tungsten substituting for Si at the coincidence-matched interface of Si-terminated CoSi2(111) and two sheets of graphene, 1 solute per 1.10 nm², 3:7 surface-cell coincidence, twist 10.9°, graphene strain 0.1% and 0.1%; rev-vdW-DF2 (remark: the same calculation in r2SCAN missed its lab check; an idealized interface, with no sites tried inside the graphene); change in Griffith work of interfacial separation per solute atom (Rice-Wang, negative if embrittling), solute on the CoSi2 fracture surface: -0.01 eV
Co substituting for Al at the Σ3 (112)[1-10] symmetric tilt grain boundary in CsCl-type RhAl, one solute atom per 0.87 nm²; DFT-r2SCAN (remark: not checked against measurements); Rice-Wang ΔW_sep per solute, most favorable free-surface site on either side of the fracture (< 0 embrittling): 0.43 eV; change in work of separation per area, solute in the most favourable surface site on either side of the fracture: 0.08 J m⁻²; ΔE_seg,surf vs substitutional site in bulk RhAl, most stable site on either fracture surface, negative if bound: 0.21 eV
Rh at the Cu/TiN coincidence phase boundary with (111) planes facing each other and N-terminated TiN, 0.66 nm² of interface per solute atom, surface cell ratio 4:3, relative rotation 30°, residual TiN strain -2.4% / -2.4%; DFT-PBEsol (remark: the same calculation in r2SCAN missed its lab check; an idealized interface, with no sites tried inside the TiN); change in Griffith work of interfacial separation per solute atom (Rice-Wang, negative if embrittling), solute on the TiN fracture surface: 0.73 eV
tungsten substituted for scandium at the coincidence-site-lattice (CSL) interface of Al3Sc(111) and Ru(0001), Γ = 1/0.87 atoms/nm², 3:13 interface supercell, twisted by 16.1°, Ru lattice strained 2.7% and 2.7%; DFT-PBEsol (remark: the same calculation in r2SCAN missed its lab check; an idealized interface, with no sites tried inside the Ru; the conductor would break within itself first); solute-induced change in the work of separation per solute atom in the Rice-Wang model, solute on the Ru side after fracture (negative = embrittling): 3.00 eV
magnesium at the Σ5 (210)[001] symmetric tilt grain boundary in fcc aluminum, areal solute density 1/0.89 nm⁻²; DFT-PBEsol (remark: only its sign in r2SCAN was checked against measurements); Rice-Wang ΔW_sep per solute, most favorable free-surface site on either side of the fracture (< 0 embrittling): -0.06 eV
P at the coincidence-site interface joining Ir(111) to TiN(001), 1.02 nm² of interface per solute atom, surface cell ratio 16:11, relative rotation 4.3°, residual TiN strain 3.6% / 0.3%; RPBE (remark: the same calculation in r2SCAN missed its lab check; an idealized interface, with no sites tried inside the TiN); solute-induced change in the work of separation per solute atom in the Rice-Wang model, solute on the Ir side after fracture (negative = embrittling): -2.04 eV
Mn segregating to the (21-31) twin boundary of hexagonal close-packed Ru, areal solute density 1/0.93 nm⁻²; DFT-PBEsol (remark: only its sign in r2SCAN was checked against measurements); Rice-Wang ΔW_sep per solute, most favorable free-surface site on either side of the fracture (< 0 embrittling): -0.36 eV
Ag substituting for Al at the (112)[1-10] symmetric tilt grain boundary in θ-CuAl2, one solute atom per 0.83 nm²; DFT-r2SCAN (remark: not checked against measurements; the fracture surfaces are metastable); Rice-Wang ΔW_sep per solute, most favorable free-surface site on either side of the fracture (< 0 embrittling): -0.18 eV; change in work of separation per area, solute in the most favourable surface site on either side of the fracture: -0.03 J m⁻²; ΔE_seg,surf vs substitutional site in bulk CuAl2, most stable site on either fracture surface, negative if bound: -0.74 eV